Calculated properties

tetragonal Fe6PdPt (P4/mmm) by HSE06 (remark: doubtful: it includes the strain energy of another functional's geometry) => ΔE_mix vs. Pm-3m Fe3Pt and Pm-3m Fe3Pd -26.01 meV per atom
cubic Fe12PdPt3 (Im-3m) by PBEsol => ΔE_mix vs. Pm-3m Fe3Pt and Pm-3m Fe3Pd -0.341 meV per atom, VRH shear modulus G 51.52 GPa, Young's modulus (Voigt–Reuss–Hill average) 141.6 GPa, highest phonon frequency at q = 0 for the cell used in the calculation 290.2 cm^-1, Poisson's ratio (Hill) 0.374